crystal & case & functional & remark & initial-state contribution to the O 1s binding energy shift from the average over O atoms in the defect-free film [eV] & initial-state ΔBE(O 1s) vs. the same atom without the defect [eV] \\
\hline
a-In-Ga-O (cation ratio In:Ga = 1:5) & O atom (bonded to 3 Ga; 2.72 Å from the defect) at interstitial H (charge -1; as H on metal; nearest metals Ga at 1.5 Å, Ga at 2.2 Å, Ga at 2.6 Å, Ga at 3.2 Å and Ga at 3.3 Å) & r2SCAN & not checked against measurements; a learned potential made the glass; usually not the lowest form at this charge; without the cell's charged background, about 0.2 eV higher per unit of positive charge; with the core hole its sign may differ & -0.13 & -0.19 \\
amorphous Ga-Zn oxide (Ga:Zn = 2:1) & O atom (bonded to 3 Ga; 2.85 Å from the defect) at an O vacancy holding one H (charge -1; as H on metal; the missing O was bonded to 2 Ga and 1 Zn; nearest metals Ga at 1.7 Å, Zn at 2.0 Å, Ga at 2.5 Å, Zn at 3.0 Å and Ga at 3.1 Å) & r2SCAN & not checked against measurements; a learned potential made the glass; metals trap two of the electrons; without the cell's charged background, about 0.2 eV higher per unit of positive charge; with the core hole its sign may differ & 0.01 & -0.09 \\